Simulation summary

## Li2Sn2S3 (C2/m)
r2SCAN results
V/N: 21.9 A^3/atom

## ScHf2NbN4 (P2/m)
r2SCAN results
V/N: 11.3 A^3/atom

## Ca2Pt6Si (C2/m)
r2SCAN results
V/N: 17.6 A^3/atom

## Mg3Zn2As4 (C2/m)
r2SCAN results
V/N: 19.9 A^3/atom